Simulation summary

Formula; Space group; System; Theory; Remark; Result
PbCu₃O₄; Pc; -; r2SCAN; -; "density of states within about 0.4 eV of the Fermi energy 0.473 states/eV per atom; spin polarisation of the electronic states near the Fermi level -37.04 %; highest spin magnetic moment among all atomic sites 0.438 μ_B"
FeSb₂O₆; P3̄1m; P3̄1m atomic arrangement with 67% mixed pairs; PBEsol; -; "density of states within about 0.4 eV of the Fermi energy 0.366 states/eV per atom; spin polarisation of the electronic states near the Fermi level -94.92 %; highest spin magnetic moment among all atomic sites 3.667 μ_B"
MgBeZn2O4; I-42m; -; PBEsol; -; static k value 8.1
La₃Cr₂N₆; I4/mmm; AFM, alternating (100) planes; PBEsol; doubtful: a label or description may not fit the structure that was computed; "highest spin magnetic moment among all atomic sites 0.617 μ_B; energy relative to the FM-initialized state -9.30 meV per Cr atom"
C₁₄H₈O₂; P2₁/c; under 0.5 GPa; HSE06+D3; -; "unit-cell parameter a 7.701 Å; unit-cell parameter b 3.868 Å; lattice parameter c 15.53 Å; volumetric mass density 1.530 g/cm^3; avg. NN distance rNN 1.156 Å; minimum distance from O to its nearest neighbors 1.224 Å"
GaAs3Sb4Se4Te8; Pm; -; rev-vdW-DF2; -; volume per atom 28.4 Å³ per atom
Ti₅Fe₄Au; P4/mmm; -; r²SCAN+rVV10; -; E_form -0.26 eV per atom
C₁₄H₂₄Sn₂; C2/m; using the C₁₄H₂₄Ge₂ cell parameters; HSE06+BSE; -; "Eb (lowest direct exciton) 2.128 eV; refractive index at 589 nm including excitonic effects 1.797"
La₆Sn₃O₂; I4/mmm; (001) biaxial strain, ε∥ = +2.4%, ε⊥ = 0; r2SCAN; -; "avg. NN distance rNN 2.745 Å; minimum distance from La to its nearest neighbors 2.413 Å; maximum distance from La to its first-shell neighbors 2.581 Å"
InBPSb; P222₁; -; PBEsol; doubtful; density of states within about 0.2 eV of the Fermi energy 0.448 states/eV per atom
AgPt7; R-3m; -; r2SCAN; -; density of states within about 0.2 eV of the Fermi energy 1.505 states/eV per atom
InGaO3; Cmc21; -1% biaxial strain in the (010) plane; r²SCAN+D3(BJ); -; electron band mass 0.24 m0
Ga4AlP5; I-4m2; at 4.5 GPa; TASK; doubtful; refractive index at 193 nm 2.300
TaNi₅; P4/mmm; -; r2SCAN; -; E_form -0.05 eV per atom
CuMnS₂; P6₃/mmc; -; HSE06; -; highest spin magnetic moment among all atomic sites 2.100 μ_B
Mo₇Co; Im3̄m; -; PET-OMat-S (machine-learned potential); -; softest optical mode frequency at q = 0 (negative if unstable) 94.08 cm-1